DFT results

- SnHfSe4 (space group #12): r2SCAN+rVV10 absorption of a small sphere in water (400 to 700 nm) 9.1 μm²/μm³, absorption of a small sphere in water (700 to 1350 nm) 2.2 μm²/μm³
- V2Ir2Pd (space group P4/mbm): DFT-r2SCAN electrons per atom (filled shells, V 3d) 3.8, band centre from the Fermi level (filled shells, V 3d) -2.45 eV, electrons per atom (filled shells, Ir 5d) 7.9, band centre from the Fermi level (filled shells, Ir 5d) -3.80 eV, electrons per atom (filled shells, Pd 4d) 9.3, band centre from the Fermi level (filled shells, Pd 4d) -2.90 eV
- ordered YPt2Ge0.5Si1.5 (space group #115): DFT-r2SCAN electrons per atom (filled shells, Y 4d) 2.1, band centre from the Fermi level (filled shells, Y 4d) -2.92 eV, electrons per atom (filled shells, Pt 5d) 9.0, band centre from the Fermi level (filled shells, Pt 5d) -4.53 eV, electrons per atom (filled shells, Ge 4s) 1.3, band centre from the Fermi level (filled shells, Ge 4s) -9.94 eV
- VTaO4 (space group #12): r2SCAN+U Curie Weiss temperature -1.8 K
- MnFeS3 (space group P21/m): DFT-r2SCAN elastic constant (C44) 35.8 GPa, elastic constant (C55) 35.1 GPa, elastic constant (C66) 15.4 GPa, elastic constant (C15) 9.6 GPa, elastic constant (C25) -1.7 GPa, elastic constant (C35) 12.5 GPa
- CuTiSi (space group #189): DFT-r2SCAN plasma frequency 1.18 eV, rms Fermi velocity 1.86 ×10⁵ m/s, resistivity times mean free path 69.6 ×10⁻¹⁶ Ω m², lowest plasma frequency 1.15 eV, highest plasma frequency 1.24 eV, resistivity times mean free path along best axis 64.4 ×10⁻¹⁶ Ω m²
- PuKCs2O5 (space group #71): r2SCAN+U energy above hull 22 meV/atom, density 5.58 g/cm³
- C24H24F6PS16 (space group P-1): r2SCAN+rVV10 electrons per atom (filled shells, C 2p) 2.6, band centre from the Fermi level (filled shells, C 2p) -6.45 eV, electrons per atom (filled shells, H 1s) 0.6, band centre from the Fermi level (filled shells, H 1s) -6.45 eV, electrons per atom (filled shells, P 3p) 0.8, band centre from the Fermi level (filled shells, P 3p) -9.63 eV
- In2Mn3Sb3O14 (space group #12): r2SCAN+U hole mass (at 10° from c) 1.5 m_e, hole mass (along b) 3.7 m_e, hole mass (at 10° from the normal to the bc plane) 6.8 m_e
- Ca2Pt6Ge3 (space group P-62m): DFT-r2SCAN quadrupole coupling size (Ge) 43.0 MHz, highest NQR line (Ge) 6.88 MHz
- VCrB4 (space group P6/mmm): DFT-r2SCAN states at the Fermi level per eV per atom of its element (V 3d) 0.81, states at the Fermi level per eV per atom of its element (Cr 3d) 0.81, states at the Fermi level per eV per atom of its element (B 2p) 0.070
- PbTl2CsBr5 (space group #71): r2SCAN+rVV10 nearest neighbours (Pb–Br) 2.85 Å, nearest neighbours (Tl–Br) 3.15 Å, nearest neighbours (Cs–Br) 3.96 Å
- AlSr2HO3 (space group #107): DFT-r2SCAN mean electron effective mass 1.50 m_e
- AlWB4 (space group #71): DFT-r2SCAN states at the Fermi level 0.31 per eV per atom
- ZnIn2VO6 (space group P1): r2SCAN+U volume 11.5 Å³/atom
- Ga2Co2CaB (space group #123): DFT-r2SCAN log moment slope with log volume 2.62, hydrostatic bulk modulus 115 GPa